Calculated properties

ωB97M-V//r²SCAN+rVV10 predicts that HBr adsorbate on 4H-SiC(0001) with a complete Si–OH termination layer (coverage 1.02 per nm², intact) (remark: not checked against measurements; an idealized termination) has an adsorption energy (negative if bound) of -0.27 eV.

DFT (r2SCAN) predicts that a +2 charged peroxide defect (self-trapped holes) in melt-quenched amorphous InGaZnO<sub>4</sub> (270 K/ps) (on atoms within a few Å of an O site at the top of the valence band, originally bonded to Zn at 1.95 Å, In at 2.10 Å, Ga at 2.12 Å, Ga at 2.13 Å, Fermi level at the conduction band minimum, against the perfect film) (remark: a learned potential made the glass; not checked against measurements, and a related check on crystals missed; one site in one model; includes a lasting rearrangement of the glass; the holes would rather be in the valence band) has a ΔE<sub>f</sub> (charge +2) of 2.88 eV.